crystal & case & theory & remark & result \\
\hline
chlorine-passivated Si(100)-2×1 surface with one chlorine atom on each dimer atom & etch step (*Si)2(*SiCl)Si• + ClF3(g) → (*Si)2(*SiCl)SiF + ClF2(g) (the dangling bond taking F from ClF3), 1.18 nm² cell & HSE06-D3(BJ)//r2SCAN+rVV10 & its k-points omit Γ, so the gap may be too wide & calculated gap of the thin slab with its surface states (before the step) 1.48 eV; highest occupied level of the slab (before the step, relative to vacuum) -6.32 eV; lowest unoccupied level of the slab (before the step, relative to vacuum) -4.84 eV \\
amorphous SiO$_2$ with 1.4 × 10¹⁴ free OH groups/cm² & etch step (*O)3SiF + HF(g) → (*O)2SiF2 + *OH (HF breaking the Si-O back bond, with a neighbouring group of the surface as the proton's relay), at the Si that starts bonded to F at 1.58, O at 1.63, O at 1.63 and O at 1.65 Å, whose 1.63 Å bond breaks, 1.45 nm² cell & r2SCAN+rVV10 & one patch of a glass that a learned potential made; one site of one small amorphous model; the surface is metastable, as it has a lower form & calculated gap of the thin slab with its surface states (before the step) 5.83 eV \\
F/NH-terminated a-Si$_3$N$_4$ (4.3 F/nm², 4.3 NH/nm²) & etch step (*N)2SiF2 + HF(g) + HF(g) → (*N)SiF3 + *NH + HF(g) (HF breaking the Si-N back bond, with a second HF as the proton's relay; once the site has reacted with 1 HF), at the Si that starts bonded to F at 1.58, F at 1.58, N at 1.72 and N at 1.74 Å, whose 1.72 Å bond breaks, 1.16 nm² cell & HSE06-D3(BJ)//r2SCAN+rVV10 & one patch of a glass that a learned potential made; one site of one small amorphous model; the surface is metastable, as it has a lower form & calculated gap of the thin slab with its surface states (before the step) 5.04 eV; highest occupied level of the slab (before the step, relative to vacuum) -6.97 eV; lowest unoccupied level of the slab (before the step, relative to vacuum) -1.93 eV \\
clean AlN(0001)-2×2 with Al adatoms & neutral Ga atom on Al's site, 1.00 nm² cell & r2SCAN+rVV10 & its k-points omit Γ, so the gap may be too wide & calculated gap of the thin slab with its surface states (with Ga in the top atomic layer (a threefold site)) 1.17 eV; calculated gap of the thin slab with its surface states (with Ga in the third atomic layer) 1.48 eV \\
clean Si(001)-2×1, strained by +1.5% in its plane & neutral C atom on Si's site, 2.44 nm² cell & HSE06-D3(BJ)//r2SCAN+rVV10 & its k-points omit Γ, so the gap may be too wide & calculated gap of the thin slab with its surface states (with C in the sixth atomic layer) 0.77 eV; highest occupied level of the slab (with C in the sixth atomic layer, relative to vacuum) -5.46 eV; lowest unoccupied level of the slab (with C in the sixth atomic layer, relative to vacuum) -4.69 eV; calculated gap of the thin slab with its surface states (with C in the ninth atomic layer) 0.78 eV; highest occupied level of the slab (with C in the ninth atomic layer, relative to vacuum) -5.44 eV; lowest unoccupied level of the slab (with C in the ninth atomic layer, relative to vacuum) -4.66 eV \\
Si0.5Ge0.5(100)-(2×1), with one F on each dimer atom & etch step F2(g) → F (on a further Si) + F (on the site's own Si and its neighbour Ge), with the surface's Si-Ge parted (the first reaction of F2 near the Si-Si back bond of (*Ge)(*GeF)(*Si)SiF), at a site with one Si that starts bonded to F at 1.59, Si at 2.35, Ge at 2.39 and Ge at 2.47 Å, 1.22 nm² cell & HSE06-D3(BJ)//r2SCAN+rVV10 & its k-points omit Γ, so the gap may be too wide; one random arrangement of the alloy & calculated gap of the thin slab with its surface states (before the step) 1.82 eV; highest occupied level of the slab (before the step, relative to vacuum) -7.38 eV; lowest unoccupied level of the slab (before the step, relative to vacuum) -5.55 eV; calculated gap of the thin slab with its surface states (with the products adsorbed) 1.61 eV \\
clean (110) InP & reaction Sb (adatom) + P (top layer) → Sb (top layer) + P (adatom) (incorporation of an adatom), 1.47 nm² cell & HSE06-D3(BJ)//r2SCAN+rVV10 & includes a rearrangement of the surface; its k-points omit Γ, so the gap may be too wide & calculated gap of the thin slab with its surface states (with Sb in the top layer, and the P atom that it displaced as an adatom nearby) 1.39 eV; highest occupied level of the slab (with Sb in the top layer, and the P atom that it displaced as an adatom nearby, relative to vacuum) -5.56 eV; lowest unoccupied level of the slab (with Sb in the top layer, and the P atom that it displaced as an adatom nearby, relative to vacuum) -4.17 eV \\
anatase TiO$_2$ (101) surface without adsorbates & etch step *TiBr2 + HBr(g) → *TiBr2-Br + H (on 1 O) (HBr splitting its H-Br bond; once the site has reacted with 2 HBr), 1.16 nm² cell & HSE06-D3(BJ)//r2SCAN+rVV10 & the reference surface relaxed to a lower form; the saddle covers only a later part of the step; the site starts with other ligands than the equation's & calculated gap of the thin slab with its surface states (at the transition state) 2.81 eV \\
NH$_2$/H-terminated AlN(10-10) (one NH$_2$ per surface Al, one H per surface N) & reaction N-H* + GaMe3 → N-GaMe2* + CH4 (first ligand exchange), 0.93 nm² cell & HSE06-D3(BJ)//r2SCAN+rVV10 & - & calculated gap of the thin slab with its surface states (before the step) 4.92 eV; highest occupied level of the slab (before the step, relative to vacuum) -5.92 eV; lowest unoccupied level of the slab (before the step, relative to vacuum) -1.00 eV; calculated gap of the thin slab with its surface states (at the transition state) 3.98 eV; calculated gap of the thin slab with its surface states (after the step, with any gaseous product gone) 4.90 eV; highest occupied level of the slab (after the step, with any gaseous product gone, relative to vacuum) -6.02 eV \\
H-terminated 4H-SiC(000-1) & neutral S atom on C's site, 0.98 nm² cell & r2SCAN+rVV10 & a state is metallic, and so sensitive to the k-mesh; its k-points omit Γ, so the gap may be too wide & calculated gap of the thin slab with its surface states (with S in the top atomic layer, without that site's H) 0.00 eV \\
Ge(110) with a single hydrogen atom chemisorbed on each first-layer germanium atom & etch step (*Ge)(*GeH)GeF2 + HF(g) + H2O(g) → (*Ge)GeF3 + *GeH2 + H2O(g) (HF breaking the Ge-Ge chain bond, with H2O as the proton's relay; once the site has reacted with 1 HF), 1.36 nm² cell & r2SCAN+rVV10 & its k-points omit Γ, so the gap may be too wide & calculated gap of the thin slab with its surface states (before the step) 2.05 eV; calculated gap of the thin slab with its surface states (at the transition state) 1.34 eV; calculated gap of the thin slab with its surface states (after the step, with any gaseous product gone) 1.73 eV \\
(001)-oriented GaP (2×2 surface, H-covered) & reaction GaCH3(g) → GaCH3* (adsorption of a growth species), one H on each dimer, 1.18 nm² cell & r2SCAN+rVV10 & its k-points omit Γ, so the gap may be too wide & calculated gap of the thin slab with its surface states (before adsorption) 1.89 eV; calculated gap of the thin slab with its surface states (with the molecule adsorbed) 1.65 eV \\
amorphous Si2N2O with 1.7 NH2, 3.4 OH and 3.4 NH per nm² & etch step (*NH)2(*O)SiF + HF(g) + NH3(g) → (*NH)(*O)SiF2 + *NH2 + NH3(g) (HF breaking the Si-N back bond, with NH3 as the proton's relay), at the Si that starts bonded to F at 1.59, O at 1.64, N at 1.69 and N at 1.71 Å, whose 1.71 Å bond breaks, 1.18 nm² cell & HSE06-D3(BJ)//r2SCAN+rVV10 & one patch of a glass that a learned potential made; one site of one small amorphous model; the surface is metastable, as it has a lower form & calculated gap of the thin slab with its surface states (before the step) 5.19 eV; highest occupied level of the slab (before the step, relative to vacuum) -6.20 eV; lowest unoccupied level of the slab (before the step, relative to vacuum) -1.02 eV \\
bare amorphous InGaZnO4 & etch step *ZnBr + HBr(g) → *ZnBr-Br + H (on 1 O) (HBr splitting its H-Br bond; once the site has reacted with 1 HBr), at a site with one Zn that starts bonded to O at 1.95, O at 2.03, O at 2.04 and Br at 2.41 Å, 1.16 nm² cell & r2SCAN+rVV10 & one patch of a glass that a learned potential made & calculated gap of the thin slab with its surface states (before the step) 1.72 eV; calculated gap of the thin slab with its surface states (at the transition state) 1.58 eV; calculated gap of the thin slab with its surface states (with the products adsorbed) 1.63 eV \\
hydroxylated monoclinic ZrO2(001), with 7.5 bridging OH per nm² & reaction O-H* + HfCp(NMe2)3 → O-Hf(C5H5)(NMe2)2* + HNMe2 (first ligand exchange), 1.07 nm² cell & HSE06-D3(BJ)//r2SCAN+rVV10 & - & calculated gap of the thin slab with its surface states (before the step) 5.52 eV; highest occupied level of the slab (before the step, relative to vacuum) -7.86 eV; lowest unoccupied level of the slab (before the step, relative to vacuum) -2.33 eV; calculated gap of the thin slab with its surface states (after the step, with any gaseous product gone) 3.13 eV; highest occupied level of the slab (after the step, with any gaseous product gone, relative to vacuum) -5.27 eV; lowest unoccupied level of the slab (after the step, with any gaseous product gone, relative to vacuum) -2.14 eV \\
H-saturated Si(001)-(2×1) with in-plane strain ε$_{xx}$ = ε$_{yy}$ = −3.0% & neutral Sn atom on Si's site, 2.22 nm² cell & HSE06-D3(BJ)//r2SCAN+rVV10 & its k-points omit Γ, so the gap may be too wide & calculated gap of the thin slab with its surface states (with Sn in the top atomic layer) 1.55 eV; highest occupied level of the slab (with Sn in the top atomic layer, relative to vacuum) -5.11 eV; lowest unoccupied level of the slab (with Sn in the top atomic layer, relative to vacuum) -3.56 eV; calculated gap of the thin slab with its surface states (with Sn in the second atomic layer) 1.55 eV; highest occupied level of the slab (with Sn in the second atomic layer, relative to vacuum) -5.10 eV; lowest unoccupied level of the slab (with Sn in the second atomic layer, relative to vacuum) -3.55 eV \\